First-principles data

## NaCl-type SeSr
DFT (PBE) results
average electron effective mass: 0.40 m0